formula & symmetry & case & functional & ionisation energy [eV] \\
\hline
triclinic C$_{9}$H$_{7}$NaO$_{7}$ (1 0 1) & P$\bar{1}$ & terminated by O over H, from the bulk band edges & r2SCAN+rVV10 & 6.76 \\
bridgmanite (magnesium metasilicate) & - & (0 1 0) surface plane, terminated by MgO over O, from the bulk band edges & r2SCAN & 5.71 \\
triclinic Na$_{3}$CoO$_{3}$ (1 1 $\bar{2}$) & P$\bar{1}$ & terminated by Na over O, from the bulk band edges & r2SCAN+U & 3.88 \\
Rb2HgSnTe4(100) surface & I-42m & top layer 2 Te, then Rb2HgSn, from the bulk band edges & HSE06 & 5.65 \\
Na2Te2O5 & C2/c & (100) surface, ending in O over NaO, from the bulk band edges & r2SCAN & 5.70 \\
tetragonal CrTiMoO$_{6}$ (1 1 0) & P4$_{2}$nm & terminated by 3 O over Cr$_{2}$Ti$_{2}$Mo$_{2}$O$_{6}$, from the bulk band edges & r2SCAN+U & 6.47 \\
orthorhombic CeRhAs (1 0 1) & Pnma & terminated by As over Rh, from the bulk band edges & r2SCAN & 3.92 \\
Na3InCl6 & P-31c & (10-11) surface, ending in Cl over Na, from the bulk band edges & r2SCAN+rVV10 & 7.58 \\
tetragonal ordered In$_{0.75}$Al$_{0.25}$Sb (1 1 0) & I$\bar{4}$2m & terminated by Sb over 2 In, from the bulk band edges & HSE06 & 4.90 \\
triclinic ordered AgCd$_{0.5}$Zn$_{1.5}$GaS$_{4}$ (0 1 1) & P1 & terminated by Ag over S, from the bulk band edges & r2SCAN & 6.20 \\
α-gallium(III) fluoride (11$\bar{2}$0) & - & terminated by 2 F over F, from the bulk band edges & HSE06 & 13.58 \\
NiPdO3 & R-3 & (01-12) surface, ending in 2 O over Ni, from the bulk band edges & HSE06 & 7.22 \\
tetragonal Al$_{2}$GeSe (0 0 1) & I$\bar{4}$2d & terminated by half a layer of Al over GeSe, from the bulk band edges & r2SCAN & 5.81 \\
pyroxene SrCoGe$_{2}$O$_{6}$ (1 1 0) & - & terminated by O over CoO, from the bulk band edges & r2SCAN+U & 6.58 \\
orthorhombic SrV$_{3}$O$_{9}$ (0 1 0) & C222$_{1}$ & terminated by 2 O over 2 V, from the bulk band edges & HSE06 & 8.81 \\
rhombohedral ordered In$_{1.5}$Ga$_{0.5}$O$_{3}$ (10$\bar{1}$1) & R$\bar{3}$ & terminated by half a layer of Ga over O, from the bulk band edges & HSE06 & 7.76 \\